SG4 predicts that Ga8P3As2Sb3 [P3m1] has a calculated highest occupied to lowest unoccupied eigenvalue gap of 0.000 eV.
WC gives As<sub>2</sub>CaRu<sub>2</sub> [I4/mmm] a mean density of states in a window of roughly ±0.2 eV centred on E<sub>F</sub> of 0.304 states/eV per atom.
DFT (r2SCAN) gives a Sb-on-Hf substitution (site 1 of 2) in Hf<sub>2</sub>O<sub>9</sub>Pb<sub>3</sub>Ti [P3m1] (1-in-4 replacement) (remark: doubtful: two programs disagree under PBEsol) a c of 7.164 angstrom and a ⟨d<sub>NN</sub>⟩ (dopant site, 6-fold coordination) of 2.110 angstrom.
DFT (r2SCAN) gives ordered Cr<sub>6</sub>Al<sub>0.5</sub>Ga<sub>0.5</sub>Ge [Fm-3] a mean density of states in a window of roughly ±0.4 eV centred on E<sub>F</sub> of 0.679 states/eV per atom and an excess enthalpy over a mechanical mixture of Pm-3 Cr<sub>6</sub>GaGe and Pm-3 Cr<sub>6</sub>AlGe of -1.405 meV per atom.